Computed values

When Pb(AsF6)F3 in C2/c is calculated with optB86b-vdW, the net magnetization is 0.00 μB/atom.